Within r²SCAN, ZnSr2SiS5 in #9 is found to have a V/N of 24.2 Å³ per atom.
Within r2SCAN+U, V2GaInO6 in #164 (remark: the magnetic order is undecided) is found to have a highest magnetic moment on any atom of 1.57 μ_B and a magnetization of 0.00 T.
MoTl2O6 in #150 was studied in r²SCAN, where its total magnetic moment per atom equals 0.00 Bohr magnetons per atom.
pentanickel tetraphosphide in #156 was studied in r²SCAN (remark: the crystal is unstable), where its exothermicity of reaction with solid S equals 0.66 eV per S atom.
ScAs3S6 in #1 was studied in r2SCAN+rVV10, where its ΔHf equals -0.64 eV atom⁻¹.
Mn2NaGe2 in #139 was studied in r²SCAN, where its formation energy ΔEcp relative to the most competing phases equals 26 meV/atom and its total density of states (TDOS) at EF equals 0.43 per eV per atom.
orthorhombic perovskite barium lead oxide was studied in r²SCAN, where its ΔHf equals -1.92 eV atom⁻¹.
Within r²SCAN, CaZnHf2N4 in P2/m is found to have a ΔHf of -1.46 eV atom⁻¹.
Within r²SCAN, non-modulated tetragonal GaFeNi2 is found to have a ΔHf of -0.24 eV atom⁻¹.
SnZrBaO5 in #44 was studied in r²SCAN, where its V/N equals 14.2 Å³ per atom.
MnZrYB6 in #55 was studied in r²SCAN, where its V/N equals 9.8 Å³ per atom.
Within r²SCAN, TaAu2SbO6 (110) in #12 is found to have a surface energy of 0.69 J/m^2.